formula & space group & theory & remark & net magnetization [μB/atom] \\
\hline
BaAgCuSiTe4 & Cc, #9 & r2SCAN & - & 0.0 \\
Y2S3 & R-3c, #167 & r2SCAN+rVV10 & - & 0.0 \\
Tl3PO4 & P63 & r2SCAN & - & 0.0 \\
Sc3SiSe2 & P-3m1, #164 & r2SCAN & - & 0.0 \\
Tb3Al & P63/mmc & r2SCAN & 4f moments left out & 0.0 \\
Sc4AsSe3 & P-3m1, #164 & PBEsol & - & 0.0 \\
SbAs3O6 & Pc, #7 & r2SCAN & - & 0.0 \\
CaTi2O4-type MgCr2O4 & - & r2SCAN+U & - & 0.0 \\
Rb2RuAs2 & Fd-3m, #227 & r2SCAN & - & 0.3 \\
Li3LuZr3Ni4In3Bi & Cm & HSE06 & - & 0.0 \\
SrPt3Ga6 & P2_1/m, #11 & r2SCAN & - & 0.0 \\
ZnSiAs2 & P-42c & r2SCAN+rVV10 & - & 0.0 \\
Cs2SrCdBiAs & Pmc2_1, #26 & PBE0 & - & 0.0 \\
MgCu2-type BaPd2 & - & r2SCAN & - & 0.0 \\
IrCdBi & F-43m, #216 & r2SCAN+rVV10 & - & 0.0 \\
DyYbMg6 & P4/mmm, #123 & r2SCAN & 4f moments left out & 0.0 \\